First-principles data

r²SCAN+rVV10 run on HBr on the unhydroxylated, clean rutile TiO2(110) slab, coverage 0.87 per nm², reacted: split into Br (on Ti) and H (on O), 1 Br-H bond opened finished: non-local van der Waals contribution to the adsorption energy = -0.22 eV
r²SCAN+rVV10 run on F2 on Si0.5Ge0.5(100)-(2×1):H, one H on every dimer atom, coverage 0.82 per nm², reacted: split into 2 × F (on Si), 1 F-F bond opened (remark: one random arrangement of the alloy) finished: non-local van der Waals contribution to the adsorption energy = -0.10 eV
r²SCAN+rVV10 run on Br2 adsorbed on bare NiAl(110), coverage 1.08 per nm², reacted: split into 2 × Br (on Al and Ni), 1 Br-Br bond opened finished: non-local van der Waals contribution to the adsorption energy = -0.34 eV
r²SCAN+rVV10 run on 3-hexyne adsorbed on bare monoclinic WO3(001), non-dissociative adsorption, θ = 0.92 nm⁻² (remark: the gap nearly closes, so it's sensitive to the cell and method) finished: non-local van der Waals contribution to the adsorption energy = -0.50 eV
r²SCAN+rVV10 run on F2 adsorbed on bare Ru(0001), coverage 0.99 per nm², reacted: split into 2 × F (on Ru), 1 F-F bond opened finished: non-local van der Waals contribution to the adsorption energy = -0.17 eV
r²SCAN+rVV10 run on SiH4 on the Ti-ended clean TiN(111) slab, coverage 1.08 per nm², reacted: split into SiH2 (on Ti) and 2 × H (on Ti), 2 Si-H bonds opened (remark: the slab's magnetism is unchecked; the slab's magnetism is probably much exaggerated) finished: non-local van der Waals contribution to the adsorption energy = -0.25 eV
r²SCAN+rVV10 run on Hf(MeCp)2Me(OMe) adsorbed on bare α-MoO3(010), coverage 0.77 per nm², intact (remark: electrons probably enter the slab's conduction band, so it's sensitive to the cell and method; at best metastable, as a reacted form is lower in r2SCAN+rVV10) finished: non-local van der Waals contribution to the adsorption energy = -0.65 eV
r²SCAN+rVV10 run on GeCl4 adsorbed on bare Mo(110), coverage 0.89 per nm², reacted: split into Ge (on Mo) and 4 × Cl (on Mo), 4 Ge-Cl bonds opened finished: non-local van der Waals contribution to the adsorption energy = -0.81 eV
r²SCAN+rVV10 run on SiH4 adsorbate on the clean (0001) surface of cobalt, coverage 1.19 per nm², reacted: split into SiH3 (on Co) and H (on Co), 1 Si-H bond opened finished: non-local van der Waals contribution to the adsorption energy = -0.30 eV
r²SCAN+rVV10 run on HCl on the unhydroxylated, clean rutile SnO2(110) slab, coverage 0.78 per nm², reacted: split into Cl (on Sn) and H (on O), 1 Cl-H bond opened finished: non-local van der Waals contribution to the adsorption energy = -0.19 eV
r²SCAN+rVV10 run on OH on H-terminated 4H-SiC(0001), all top-layer Si dangling bonds capped by H, non-dissociative adsorption, θ = 1.02 nm⁻² (remark: a self-trapped state could be lower; the gap nearly closes, so it's sensitive to the cell and method; at best metastable, as a reacted form is lower in r2SCAN+rVV10) finished: non-local van der Waals contribution to the adsorption energy = -0.13 eV, adsorption ΔZPE = 0.16 eV, largest harmonic wavenumber of the adsorbed species = 3770 cm^-1
r²SCAN+rVV10 run on HCl/c-TaN(100), clean surface, distorted, coverage 0.65 per nm², reacted: split into Cl (on Ta) and H (on Ta), 1 Cl-H bond opened (remark: the thin slab distorts; the surface is metastable, as it has a lower form) finished: non-local van der Waals contribution to the adsorption energy = -0.15 eV